Simulation summary

With Boltzmann equation in r²SCAN+rVV10, with Li's mass set to 108, we obtain for LiMn3I8 (space group R-3m) (temperature: 300, mass of: Li, mass: 108.0) (remark: without scattering by electrons or spins; metallic, and in good metals electrons carry most of the heat; the lattice part leaves out scattering by electrons, so may be too high) a b-axis lattice thermal conductivity at 300 K (BTE, r2SCAN) with the atomic mass of one element changed of 1.08 W/m-K and a c-axis lattice thermal conductivity at 300 K from the Boltzmann transport equation in r2SCAN with the atomic mass of one element altered of 0.37 W/m-K.
With Boltzmann equation in r²SCAN, with Sr's mass set to 300, we obtain for SrPd3O6 (space group Cmmm) (temperature: 300, mass of: Sr, mass: 300.0) (remark: without scattering by electrons) a b-axis lattice thermal conductivity at 300 K (BTE, r2SCAN) with the atomic mass of one element changed of 25.13 W/m-K and a c-axis lattice thermal conductivity at 300 K from the Boltzmann transport equation in r2SCAN with the atomic mass of one element altered of 36.91 W/m-K.